Calculated properties

Formula & Symmetry & Case & Method & Result \\
\hline
Ca$_{2}$N$_{2}$S & C2/c & uniaxially strained by +1.6% along [010] & r2SCAN & D(E) averaged from about 0.2 eV below to about 0.2 eV above E$_{F}$ 0.494 states/eV per atom; strain energy 0.961 meV per atom; uniaxial stress (tension positive) 1.027 GPa \\
LaZn$_{4}$In & Cmmm & - & r2SCAN & D(E) averaged from about 0.2 eV below to about 0.2 eV above E$_{F}$ 0.303 states/eV per atom; Drude plasma energy ħω_p averaged over directions 4.477 eV; direction-averaged resistivity scaling figure of merit (ρ$_{0λ}$) 18.43 10⁻¹⁶ Ω m² \\
Si5C3Ge2 & I-4m2 & -0.8% biaxial strain in the (001) plane & r2SCAN-L & D(E) averaged from about 0.2 eV below to about 0.2 eV above E$_{F}$ 0.159 states/eV per atom; average of the two in-plane principal stresses (tension taken as positive) -1.487 GPa \\
VWGe$_{2}$Si$_{2}$ & C2/m & cell parameters taken from TaWGe$_{2}$Si$_{2}$ & HISS & D(E) averaged from about 0.2 eV below to about 0.2 eV above E$_{F}$ 0.277 states/eV per atom \\
BaCuGe3 & I4mm & - & r2SCAN+SOC & D(E) averaged from about 0.2 eV below to about 0.2 eV above E$_{F}$ 0.198 states/eV per atom \\
Ni$_{3}$Ag & Pm$\bar{3}$m & cell parameters taken from Ni$_{3}$In & PBEsol & D(E) averaged from about 0.2 eV below to about 0.2 eV above E$_{F}$ 1.491 states/eV per atom; mean magnitude of the group velocity on the Fermi surface 2.298 10⁵ m/s; spin polarization near E$_{F}$ -71.16 %; largest local spin magnetic moment μ$_{spin}$ 0.524 μ_B \\
Hf$_{2}$MoNi & P4/mmm & cell parameters taken from Hf$_{2}$MoPd & LDA & D(E) averaged from about 0.2 eV below to about 0.2 eV above E$_{F}$ 0.861 states/eV per atom; mean magnitude of the group velocity on the Fermi surface 3.549 10⁵ m/s \\
Mo6B3C & Amm2 & -0.5% biaxial strain in the (001) plane & PBEsol & D(E) averaged from about 0.2 eV below to about 0.2 eV above E$_{F}$ 0.494 states/eV per atom; strain energy 0.693 meV per atom; average of the two in-plane principal stresses (tension taken as positive) -2.031 GPa \\